{"compound": "ordered Zr0.5Ti0.5N", "space_group": "No. 123", "system": "at 600 K", "method": "r2SCAN meta-GGA", "cubic anharmonic force as a percentage of the harmonic force at classical thermal displacements": 18, "percentage of the inverse lifetime of heat-carrying phonons due to four-phonon collisions": 15, "tunnelling contribution as a percentage of thermal conductivity": 3}
{"compound": "Ni3VO4(AsO4)", "space_group": "No. 12", "system": "at 600 K", "method": "r²SCAN+U", "κ_lat [W/m·K]": 6.1, "κ_L (isotopically pure) [W/m·K]": 6.2, "κ_L at 100 nm grain size [W/m·K]": 4.3, "thermal diffusivity due to phonons [mm²/s]": 1.7, "C_V/V [MJ/(m³ K)]": 3.56, "heat-capacity-weighted mean anharmonic linewidth relative to frequency (%)": 3.2}
{"compound": "layered monoclinic GeSe2", "method": "r²SCAN + SOC", "σ/τ in the direction of maximum conductivity at zero doping and T = 900 K [×10¹⁸ per Ω m s]": 0.00019, "relaxation-time-normalized conductivity at 900 K (undoped, second-highest principal value) [×10¹⁸ per Ω m s]": 2.3e-05, "lowest principal conductivity over scattering time at 900 K without doping [×10¹⁸ per Ω m s]": 1.6e-05}
{"compound": "(H3O)Al(H5O2)F5·2H2O", "space_group": "No. 7", "method": "r²SCAN+rVV10 and r²SCAN", "α_e": 3.90, "electron polaron stabilization energy [meV]": 349, "electron polaron mass [m0]": 1.3, "Fröhlich electron-phonon coupling parameter for holes": 13.5, "⟨ħω_LO⟩ [meV]": 85}
{"compound": "high-temperature monoclinic BiPO4", "system": "at 600 K", "method": "r2SCAN meta-GGA", "κ_lat [W/m·K]": 1.7, "κ_L (isotopically pure) [W/m·K]": 1.8, "κ_L at 100 nm grain size [W/m·K]": 1.6, "thermal diffusivity due to phonons [mm²/s]": 0.65, "C_V/V [MJ/(m³ K)]": 2.68, "heat-capacity-weighted mean anharmonic linewidth relative to frequency (%)": 7.4}
{"compound": "Fe3Al2Si4", "space_group": "No. 63", "method": "r2SCAN meta-GGA", "phonon energy ħω below which 50% of the resistivity ρ(77 K) arises [meV]": 22}
{"compound": "CuScOTe", "space_group": "No. 129", "system": "at 300 K", "method": "r2SCAN meta-GGA", "frequency at which the normalised accumulated lattice thermal conductivity for 100 nm crystallites reaches 50% [1/cm]": 236, "frequency at which the normalised accumulated lattice thermal conductivity for 100 nm crystallites reaches 90% [1/cm]": 449}
{"compound": "A15 V3Au", "space_group": "No. 223", "method": "r2SCAN meta-GGA", "remark": "without LO-TO splitting", "top zone-centre optical mode [1/cm]": 284}
{"compound": "Ni2PdTiO6", "space_group": "No. 146", "system": "at 600 K", "method": "r²SCAN+U", "cubic anharmonic force as a percentage of the harmonic force at classical thermal displacements": 21, "percentage of the inverse lifetime of heat-carrying phonons due to four-phonon collisions": 8, "tunnelling contribution as a percentage of thermal conductivity": 9}
{"compound": "Ca2NbO3N", "space_group": "No. 36", "system": "at 600 K", "method": "r2SCAN meta-GGA", "cubic anharmonic force as a percentage of the harmonic force at classical thermal displacements": 20, "percentage of the inverse lifetime of heat-carrying phonons due to four-phonon collisions": 7, "tunnelling contribution as a percentage of thermal conductivity": 16}
{"compound": "L12 ScAl3", "method": "r2SCAN meta-GGA", "lattice vibrational free energy at 50 K [meV atom⁻¹]": 46, "lattice vibrational free energy at 100 K [meV atom⁻¹]": 45, "lattice vibrational free energy at 200 K [meV atom⁻¹]": 35, "lattice vibrational free energy at 298 K [meV atom⁻¹]": 16, "lattice vibrational free energy at 600 K [meV atom⁻¹]": -83, "lattice vibrational free energy at 1000 K [meV atom⁻¹]": -273}
{"compound": "K3NaTh2O6", "space_group": "C2/c", "method": "r2SCAN meta-GGA", "α_e": 2.57, "electron polaron stabilization energy [meV]": 152, "electron polaron mass [m0]": 0.82, "Fröhlich electron-phonon coupling parameter for holes": 9.12, "⟨ħω_LO⟩ [meV]": 57}
{"compound": "Ruddlesden-Popper K3Ni2F7", "system": "at 300 K", "method": "r²SCAN+U", "frequency at which the normalised accumulated lattice thermal conductivity for 100 nm crystallites reaches 50% [1/cm]": 84, "frequency at which the normalised accumulated lattice thermal conductivity for 100 nm crystallites reaches 90% [1/cm]": 267}
{"compound": "Cu3P11", "space_group": "No. 8", "method": "r2SCAN meta-GGA", "α_e": 0.039, "electron polaron stabilization energy [meV]": 1.1, "electron polaron mass [m0]": 0.48, "Fröhlich electron-phonon coupling parameter for holes": 0.039, "polaronic binding energy of a hole [meV]": 1.1, "hole polaron effective mass [m0]": 0.43}
{"compound": "PrIr2B2", "space_group": "No. 70", "method": "r2SCAN meta-GGA", "√⟨u_a²⟩ of Pr at 298 K [Å]": 0.081, "u_rms(Pr) along b at 298 K [Å]": 0.079, "root-mean-square displacement of praseodymium along the c axis at 298 K [Å]": 0.106, "√⟨u_a²⟩ of Ir at 298 K [Å]": 0.065, "u_rms(Ir) along b at 298 K [Å]": 0.061, "root-mean-square displacement of iridium along the c axis at 298 K [Å]": 0.064}
{"compound": "MgScMoO4", "space_group": "No. 74", "method": "r²SCAN+U", "Mg-projected ⟨ω_ph⟩ [1/cm]": 329, "Sc-projected ⟨ω_ph⟩ [1/cm]": 287, "Mo-projected ⟨ω_ph⟩ [1/cm]": 220, "O-projected ⟨ω_ph⟩ [1/cm]": 446}